Si–H bond of the SiGe model cluster Si(GeH3)3–H oxidized by aqueous H2O2 in the presence of HF, 3 further explicit waters, etchant at 1 mol/L, its parts already together, one-step oxidation by PBE0-D3(BJ)/SMD//B3LYP-D4 (remark: this method missed its lab check) → Gibbs free energy barrier at 25 °C (largest rise from the reactants or any preceding minimum) 131.7 kJ/mol, log10 of the Eyring rate constant per bond (s⁻¹) at 25 °C and 1 M preassociated etchant -10.3
Si–Ge bond cleavage in SiF3-Ge(SiH3)3 (a cluster model of SiGe) by HF in aqueous solution, 3 further explicit waters, etchant at 1 mol/L, associative path by LC-ωPBE-D3(BJ)/SMD//B3LYP-D4 (remark: this method missed its lab check; B3LYP-D4 and ωB97M-V disagree, so the saddle may be misplaced; ωB97M-V's barriers for Ge and SiGe are far above those from measured etch rates) → Gibbs free energy barrier at 25 °C (largest rise from the reactants or any preceding minimum) 84.6 kJ/mol, log10 of the Eyring rate constant per bond (s⁻¹) at 25 °C and 1 M etchant -2.0
the aqueous oxidation of the Ga-Sb bond of Ga(OH)2(H2O)-SbH2 (a cluster model of GaSb) by Br2, 3 further explicit waters, etchant at 1 mol/L, an alternative to the lowest path found, one-step oxidation by r2SCAN-D4/SMD//B3LYP-D4 (remark: this method missed its lab check; the metal has fewer neighbors than in many solids, so may react far more easily than its film; the metal may hold too few waters; ωB97M-V's barriers on metals are below measured ones) → Gibbs free energy barrier at 25 °C (largest rise from the reactants or any preceding minimum) 0.0 kJ/mol
OH⁻-induced Ge–O bond breaking in the oxidized-SiGe model compound Ge(OH)3-OSiH3 in water, 4 further explicit waters, etchant at 1 mol/L, associative path by PBE0-D3(BJ)/SMD//B3LYP-D4 (remark: this method missed its lab check) → Gibbs free energy barrier at 25 °C (largest rise from the reactants or any preceding minimum) 29.7 kJ/mol, log10 of the Eyring rate constant per bond (s⁻¹) at 25 °C and 1 M etchant 7.6